Within ωB97M-V/C-PCM//B3LYP-D4, aqueous ring-opening hydrolysis of SiF2NH(SiH2NH)2 (a cluster representing silicon nitride) via H3PO4-assisted Si–N cleavage at SiF2-NH (3 further explicit waters, etchant at 1 mol/L, an alternative to the lowest path found, associative path) (remark: this method missed its lab check; the vibrations don't confirm a saddle; ωB97M-V's Si-N barriers are far below those from measured etch rates) is found to have a Gibbs free energy barrier at 25 °C (largest rise from the reactants or any preceding minimum) of 86.5 kJ mol⁻¹.
Within PBE0-D3(BJ)/SMD//B3LYP-D4, the aqueous cleavage of the Si-O bond of Si(CH3)(OH)2-OSi(OH)3 (a cluster model of a low-k organosilicate) by HF2⁻ with NH4⁺ (3 further explicit waters, etchant at 1 mol/L, its parts already together, associative path) (remark: this method missed its lab check) is found to have a Gibbs free energy barrier at 25 °C (largest rise from the reactants or any preceding minimum) of 59.9 kJ mol⁻¹ and a log10(k_Eyring/s⁻¹) per bond at 25 °C with 1 mol/L pre-associated etchant of 2.3.
Within ωB97M-V/SMD//B3LYP-D4, Zr-O bond cleavage in Zr(OH)3-OZr(OH)3 by (COOH)2(aq), with Zr(OH)3-OZr(OH)3 as a model cluster for ZrO2 (3 further explicit waters, etchant at 1 mol/L, a second alternative to the lowest path found, a path on which the metal first binds the new group) (remark: this method missed its lab check; the vibrations don't confirm a saddle; the metal has fewer neighbors than in many solids, so may react far more easily than its film; the metal may hold too few waters; ωB97M-V's barriers on metals are below measured ones; forms with a further bridge, which can be much lower, were left out) is found to have a Gibbs free energy barrier at 25 °C (largest rise from the reactants or any preceding minimum) of 54.0 kJ mol⁻¹.
Within DLPNO-CCSD(T)/CBS//B3LYP-D4 plus ωB97M-V/SMD solvation, the silicon nitride wet-etch step in which two HF molecules cleave the Si-N bond of the model cluster Si(OH)F2-NHSiH3 in water (3 further explicit waters, etchant at 1 mol/L, its parts already together, associative path) (remark: this method missed its lab check; ωB97M-V's Si-N barriers are far below those from measured etch rates) is found to have a Gibbs free energy barrier at 25 °C (largest rise from the reactants or any preceding minimum) of 50.3 kJ mol⁻¹ and a log10(k_Eyring/s⁻¹) per bond at 25 °C with 1 mol/L pre-associated etchant of 4.0.
Within LC-ωPBE-D3(BJ)/SMD//B3LYP-D4, the aqueous cleavage of the Ta-O bond of TaO(OH)2-OTaO(OH)2 (a cluster model of Ta2O5) by HF (2 further explicit waters, etchant at 1 mol/L, a path on which the metal first binds the new group) (remark: this method missed its lab check; the vibrations don't confirm a saddle; the metal has fewer neighbors than in many solids, so may react far more easily than its film; the metal may hold too few waters; ωB97M-V's barriers on metals are below measured ones; forms with a further bridge, which can be much lower, were left out) is found to have a Gibbs free energy barrier at 25 °C (largest rise from the reactants or any preceding minimum) of 67.4 kJ mol⁻¹ and a base-10 logarithm of the per-bond Eyring rate in s⁻¹ at 25 °C and an etchant concentration of 1 mol L⁻¹ of 1.0.
the aqueous cleavage of the Si-N bond of SiF3-N(CH3)SiH3 (a cluster model of SiCN) by HF2⁻ (3 further explicit waters, etchant at 1 mol/L, an alternative to the lowest path found, associative path) was studied in PBE0-D3(BJ)/SMD//B3LYP-D4 (remark: this method missed its lab check; ωB97M-V's Si-N barriers are far below those from measured etch rates), where its Gibbs free energy barrier at 25 °C (largest rise from the reactants or any preceding minimum) equals 46.1 kJ mol⁻¹.
the aqueous oxidation of the SiF-Si back bond at a corner site of an H-capped Si10 cluster modelling silicon (111), by H2O2 with HCl (3 further explicit waters, etchant at 1 mol/L, its parts already together, multistep oxidation) was studied in r2SCAN-D4/SMD//B3LYP-D4 (remark: this method missed its lab check), where its Gibbs free energy barrier at 25 °C (largest rise from the reactants or any preceding minimum) equals 80.7 kJ mol⁻¹ and its log10(k_Eyring/s⁻¹) per bond at 25 °C with 1 mol/L pre-associated etchant equals -1.3.
HF-mediated Si–N bond cleavage in the SiF3-NHSi(NH2)3 cluster model of SiN_x in water (3 further explicit waters, etchant at 1 mol/L, an alternative to the lowest path found, associative path) was studied in ωB97M-V/SMD//B3LYP-D4 (remark: this method missed its lab check; ωB97M-V's Si-N barriers are far below those from measured etch rates), where its Gibbs free energy barrier at 25 °C (largest rise from the reactants or any preceding minimum) equals 60.4 kJ mol⁻¹.
Within ωB97M-V/C-PCM//B3LYP-D4, Si–O bond cleavage in water of the SiON model cluster Si(NH2)(OH)2–OSiH3 by HF2⁻ accompanied by NH4⁺ (3 further explicit waters, etchant at 1 mol/L, its parts already together, an alternative to the lowest path found, associative path) (remark: this method missed its lab check; the vibrations don't confirm a saddle) is found to have a Gibbs free energy barrier at 25 °C (largest rise from the reactants or any preceding minimum) of 75.3 kJ mol⁻¹.
H3O⁺-mediated W–O bond hydrolysis in WO2(OH)–OWO2OH (WO3 cluster model) in aqueous solution (6 further explicit waters, etchant at 1 mol/L, hydrolysis) was studied in LC-ωPBE-D3(BJ)/SMD//B3LYP-D4 (remark: this method missed its lab check; the metal has fewer neighbors than in many solids, so may react far more easily than its film; the metal may hold too few waters; ωB97M-V's barriers on metals are below measured ones; forms with a further bridge, which can be much lower, were left out), where its Gibbs free energy barrier at 25 °C (largest rise from the reactants or any preceding minimum) equals 52.6 kJ mol⁻¹ and its base-10 logarithm of the per-bond Eyring rate in s⁻¹ at 25 °C and an etchant concentration of 1 mol L⁻¹ equals 3.6.
Within r2SCAN-D4/SMD//B3LYP-D4, the Si-Si bond-breaking attack of OH⁻(aq) on the SiH2(SiH3)-SiH3 cluster model of silicon (no further explicit waters, etchant at 1 mol/L, associative path) (remark: this method missed its lab check; with so few waters the barrier may be far off) is found to have a Gibbs free energy barrier at 25 °C (largest rise from the reactants or any preceding minimum) of 25.9 kJ mol⁻¹ and a base-10 logarithm of the per-bond Eyring rate in s⁻¹ at 25 °C and an etchant concentration of 1 mol L⁻¹ of 8.3.
Within LC-ωPBE-D3(BJ)/SMD//B3LYP-D4, the cleavage of the Si-H bond of SiH2(GeH3)-H (a cluster model of SiGe) by OH⁻ with N(CH3)4⁺ in aqueous solution (3 further explicit waters, etchant at 1 mol/L, its parts already together, an alternative to the lowest path found, associative path) (remark: this method missed its lab check) is found to have a Gibbs free energy barrier at 25 °C (largest rise from the reactants or any preceding minimum) of 73.3 kJ mol⁻¹.
the aqueous reaction of OH⁻ and N(CH3)4⁺ with Si(NH2)F2-NHSiH3 (a model cluster for Si3N4) that breaks the Si–N bond (3 further explicit waters, etchant at 1 mol/L, its parts already together, associative path) was studied in r2SCAN-D4/SMD//B3LYP-D4 (remark: this method missed its lab check; ωB97M-V's Si-N barriers are far below those from measured etch rates), where its Gibbs free energy barrier at 25 °C (largest rise from the reactants or any preceding minimum) equals 49.1 kJ mol⁻¹ and its log10(k_Eyring/s⁻¹) per bond at 25 °C with 1 mol/L pre-associated etchant equals 4.2.
OH⁻-induced splitting of SiF3-OSiH3 (SiO2 model cluster) at its Si–O bond under aqueous conditions (4 further explicit waters, etchant at 1 mol/L, an alternative to the lowest path found, associative path) was studied in LC-ωPBE-D3(BJ)/SMD//B3LYP-D4 (remark: this method missed its lab check; rough, as a constrained structure stands in for a saddle), where its Gibbs free energy barrier at 25 °C (largest rise from the reactants or any preceding minimum) equals 62.3 kJ mol⁻¹.
the aqueous cleavage of the Ge-F bond of Ge(OH)3-F by H3PO4 (3 further explicit waters, etchant at 1 mol/L, associative path) was studied in LC-ωPBE-D3(BJ)/SMD//B3LYP-D4 (remark: this method missed its lab check), where its Gibbs free energy barrier at 25 °C (largest rise from the reactants or any preceding minimum) equals 43.0 kJ mol⁻¹ and its base-10 logarithm of the per-bond Eyring rate in s⁻¹ at 25 °C and an etchant concentration of 1 mol L⁻¹ equals 5.3.
Si–Si bond rupture on H₂O attack in aqueous medium (silicon represented by the cluster SiH2(SiH3)–SiH3) (4 further explicit waters, in pure water, direct path with no adduct) was studied in PBE0-D3(BJ)/SMD//B3LYP-D4 (remark: this method missed its lab check), where its Gibbs free energy barrier at 25 °C (largest rise from the reactants or any preceding minimum) equals 122.8 kJ mol⁻¹ and its common logarithm of the transition-state theory (TST) rate per bond per second in pure water at 25 °C equals -8.7.
Within DLPNO-CCSD(T)/CBS//B3LYP-D4 plus ωB97M-V/SMD solvation, the aqueous oxidation of the Si-P bond of Si(OH)3-PH2 (a cluster model of phosphorus-doped silicon) by HO2⁻ (3 further explicit waters, etchant at 1 mol/L, an alternative to the lowest path found, multistep oxidation) (remark: this method missed its lab check) is found to have a Gibbs free energy barrier at 25 °C (largest rise from the reactants or any preceding minimum) of 41.3 kJ mol⁻¹.
the aqueous cleavage of the Si-O bond of Si-OH at a corner of the cage Si4O6, whose other corners bear H (a cluster model of SiO2) by OH⁻ (3 further explicit waters, etchant at 1 mol/L, associative path) was studied in r2SCAN-D4/SMD//B3LYP-D4 (remark: this method missed its lab check), where its Gibbs free energy barrier at 25 °C (largest rise from the reactants or any preceding minimum) equals 59.4 kJ mol⁻¹ and its base-10 logarithm of the per-bond Eyring rate in s⁻¹ at 25 °C and an etchant concentration of 1 mol L⁻¹ equals 2.4.
Si–Si bond scission in SiH2F-SiH3 (Si cluster model) by aqueous F⁻ in the presence of NH4⁺ (3 further explicit waters, etchant at 1 mol/L, its parts already together, associative path) was studied in r2SCAN-D4/SMD//B3LYP-D4 (remark: this method missed its lab check), where its Gibbs free energy barrier at 25 °C (largest rise from the reactants or any preceding minimum) equals 66.5 kJ mol⁻¹ and its log10(k_Eyring/s⁻¹) per bond at 25 °C with 1 mol/L pre-associated etchant equals 1.1.
the breaking of the Si-O bond in a cluster model of SiO2, Si(OH)2F-OSi(OH)3, on reaction with HF in the aqueous phase (2 further explicit waters, etchant at 1 mol/L, associative path) was studied in DLPNO-CCSD(T)/CBS//B3LYP-D4 plus ωB97M-V/SMD solvation (remark: this method missed its lab check), where its Gibbs free energy barrier at 25 °C (largest rise from the reactants or any preceding minimum) equals 53.3 kJ mol⁻¹ and its base-10 logarithm of the per-bond Eyring rate in s⁻¹ at 25 °C and an etchant concentration of 1 mol L⁻¹ equals 3.5.
the breaking of the In-O bond in a cluster model of In2O3, InCl2(H2O)-OIn(OH)2(H2O), on reaction with HCl in the aqueous phase (3 further explicit waters, etchant at 1 mol/L, its parts already together, an alternative to the lowest path found, a path on which the metal first binds the new group) was studied in r2SCAN-D4/SMD//B3LYP-D4 (remark: this method missed its lab check; the metal has fewer neighbors than in many solids, so may react far more easily than its film; the metal may hold too few waters; ωB97M-V's barriers on metals are below measured ones; forms with a further bridge, which can be much lower, were left out), where its Gibbs free energy barrier at 25 °C (largest rise from the reactants or any preceding minimum) equals 38.6 kJ mol⁻¹.
the aqueous cleavage of the Ga-N bond of GaF2(H2O)-NHGa(OH)2(H2O) (a cluster model of GaN) by water (3 further explicit waters, in pure water, hydrolysis) was studied in LC-ωPBE-D3(BJ)/SMD//B3LYP-D4 (remark: this method missed its lab check; the metal has fewer neighbors than in many solids, so may react far more easily than its film; the metal may hold too few waters; ωB97M-V's barriers on metals are below measured ones; forms with a further bridge, which can be much lower, were left out), where its Gibbs free energy barrier at 25 °C (largest rise from the reactants or any preceding minimum) equals 57.2 kJ mol⁻¹ and its common logarithm of the transition-state theory (TST) rate per bond per second in pure water at 25 °C equals 2.8.
the aqueous cleavage of the Si-O bond of Si(OSiH3)F2-OSiH3 (a cluster model of SiO2) by OH⁻ (no further explicit waters, etchant at 1 mol/L, associative path) was studied in LC-ωPBE-D3(BJ)/SMD//B3LYP-D4 (remark: this method missed its lab check; with so few waters the barrier may be far off), where its Gibbs free energy barrier at 25 °C (largest rise from the reactants or any preceding minimum) equals 75.9 kJ mol⁻¹ and its base-10 logarithm of the per-bond Eyring rate in s⁻¹ at 25 °C and an etchant concentration of 1 mol L⁻¹ equals -0.5.
Within r2SCAN-D4/SMD//B3LYP-D4, the Si–N bond-breaking reaction between OH⁻ and a cluster mimicking silicon nitride (SiF3-N(SiH3)2) under aqueous conditions (4 further explicit waters, etchant at 1 mol/L, associative path) (remark: this method missed its lab check; ωB97M-V's Si-N barriers are far below those from measured etch rates) is found to have a Gibbs free energy barrier at 25 °C (largest rise from the reactants or any preceding minimum) of 68.1 kJ mol⁻¹ and a base-10 logarithm of the per-bond Eyring rate in s⁻¹ at 25 °C and an etchant concentration of 1 mol L⁻¹ of 0.9.
the breaking of the Sn-O bond in a cluster model of SnO2, Sn(OH)F2-OSn(OH)3, on reaction with HF in the aqueous phase (3 further explicit waters, etchant at 1 mol/L, a path on which the metal first binds the new group) was studied in PBE0-D3(BJ)/SMD//B3LYP-D4 (remark: this method missed its lab check; the metal has fewer neighbors than in many solids, so may react far more easily than its film; the metal may hold too few waters; ωB97M-V's barriers on metals are below measured ones; forms with a further bridge, which can be much lower, were left out), where its Gibbs free energy barrier at 25 °C (largest rise from the reactants or any preceding minimum) equals 59.5 kJ mol⁻¹ and its base-10 logarithm of the per-bond Eyring rate in s⁻¹ at 25 °C and an etchant concentration of 1 mol L⁻¹ equals 2.4.
aqueous H2O2 with F⁻ oxidizing the Ge-Ge bond of the germanium model cluster GeH2(OH)-GeH3 (3 further explicit waters, etchant at 1 mol/L, its parts already together, one-step oxidation) was studied in ωB97M-V/SMD//B3LYP-D4 (remark: this method missed its lab check; ωB97M-V's barriers for Ge and SiGe are far above those from measured etch rates), where its Gibbs free energy barrier at 25 °C (largest rise from the reactants or any preceding minimum) equals 133.3 kJ mol⁻¹ and its log10(k_Eyring/s⁻¹) per bond at 25 °C with 1 mol/L pre-associated etchant equals -10.6.
Within PBE0-D3(BJ)/SMD//B3LYP-D4, the breaking of the germanium-germanium bond in Ge(GeH3)(OH)2-GeH3 (a molecular model of germanium) by the OH⁻ ion in water (2 further explicit waters, etchant at 1 mol/L, associative path) (remark: this method missed its lab check; ωB97M-V's barriers for Ge and SiGe are far above those from measured etch rates) is found to have a Gibbs free energy barrier at 25 °C (largest rise from the reactants or any preceding minimum) of 63.2 kJ mol⁻¹ and a base-10 logarithm of the per-bond Eyring rate in s⁻¹ at 25 °C and an etchant concentration of 1 mol L⁻¹ of 1.7.
the attack of HF2⁻, accompanied by NH4⁺, that cleaves the Ge–Si bond of GeH(OH)2-SiH3 (a molecular model of SiGe) in water (3 further explicit waters, etchant at 1 mol/L, its parts already together, associative path) was studied in PBE0-D3(BJ)/SMD//B3LYP-D4 (remark: this method missed its lab check; ωB97M-V's barriers for Ge and SiGe are far above those from measured etch rates), where its Gibbs free energy barrier at 25 °C (largest rise from the reactants or any preceding minimum) equals 146.9 kJ mol⁻¹ and its log10(k_Eyring/s⁻¹) per bond at 25 °C with 1 mol/L pre-associated etchant equals -12.9.
Within ωB97M-V/SMD//B3LYP-D4, the aqueous cleavage of the W-O bond of WO2(OH)-OWO2OH (a cluster model of WO3) by OH⁻ (3 further explicit waters, etchant at 1 mol/L, hydrolysis) (remark: this method missed its lab check; the vibrations don't confirm a saddle; the metal has fewer neighbors than in many solids, so may react far more easily than its film; the metal may hold too few waters; ωB97M-V's barriers on metals are below measured ones; forms with a further bridge, which can be much lower, were left out) is found to have a Gibbs free energy barrier at 25 °C (largest rise from the reactants or any preceding minimum) of 35.6 kJ mol⁻¹ and a base-10 logarithm of the per-bond Eyring rate in s⁻¹ at 25 °C and an etchant concentration of 1 mol L⁻¹ of 6.6.
Within ωB97M-V/SMD//B3LYP-D4, the aqueous cleavage of the Si-O bond of Si(OH)2F-OSiH3 (a cluster model of SiO2) by water (4 further explicit waters, in pure water, associative path) (remark: this method missed its lab check) is found to have a Gibbs free energy barrier at 25 °C (largest rise from the reactants or any preceding minimum) of 55.4 kJ mol⁻¹ and a common logarithm of the transition-state theory (TST) rate per bond per second in pure water at 25 °C of 3.1.
OH⁻-induced splitting of GeH2(SiH3)-SiH3 (SiGe model cluster) at its Ge–Si bond under aqueous conditions (1 further explicit water, etchant at 1 mol/L, direct path with no adduct) was studied in r2SCAN-D4/SMD//B3LYP-D4 (remark: this method missed its lab check; with so few waters the barrier may be far off; ωB97M-V's barriers for Ge and SiGe are far above those from measured etch rates), where its Gibbs free energy barrier at 25 °C (largest rise from the reactants or any preceding minimum) equals 83.3 kJ mol⁻¹ and its base-10 logarithm of the per-bond Eyring rate in s⁻¹ at 25 °C and an etchant concentration of 1 mol L⁻¹ equals -1.8.
Within LC-ωPBE-D3(BJ)/SMD//B3LYP-D4, the Ge(SiH3)(OH)F-SiH3 + CH3C(O)OOH reaction in water (Ge-Si bond oxidation, cluster model of SiGe) (3 further explicit waters, etchant at 1 mol/L, an alternative to the lowest path found, multistep oxidation) (remark: this method missed its lab check; ωB97M-V's barriers for Ge and SiGe are far above those from measured etch rates) is found to have a Gibbs free energy barrier at 25 °C (largest rise from the reactants or any preceding minimum) of 82.9 kJ mol⁻¹.